With RPBE, we obtain for diffusion of the pair of substitutional S and a vacancy on Si sites along the (110) twin boundary in MnP-type NiSi (remark: not checked against measurements) a segregation energy referenced to the identical defect in bulk NiSi (negative values favor segregation) of -0.82 eV.